vdW-DF-cx gives ordered Al2Te1.5S1.5 (Cm) (remark: doubtful: it includes the strain energy of another functional's geometry) an excess enthalpy over a mechanical mixture of I41md Al2S3 and I41md Al2Te3 of -33.92 meV per atom.